DFT results

1. MgFe2CoC in #123: r²SCAN volume per atom 11.6 Å³ per atom
2. Y3MgSc3Se8 in R-3m: r²SCAN L* value 34, a* 17, b* (CIELAB color) -18, chroma in the CIE L*a*b* colour space 25
3. NaH2AsO4·H2O in #19: r²SCAN a-axis hole mass mh,a 11 m_e, mh* (∥ b) 33 m_e, c-axis hole mass mh,c 49 m_e
4. VCoCuAl in #216: r²SCAN L* value 74, a* 1, b* (CIELAB color) -5, chroma in the CIE L*a*b* colour space 5